ZrPtS4 (P2/m) (uniaxially strained by -0.5% along [001]) was studied in HSE06+D3, where its theoretical lowest direct bandgap equals 1.844 eV, its E_strain equals 0.170 meV per atom and its σ_uniaxial (tensile > 0) equals -0.450 GPa.

Sr2LuInTe4 (Cmmm) (P2/m order with 62% unlike pairs) was studied in DFT (r2SCAN), where its V/N equals 36 Å³ per atom.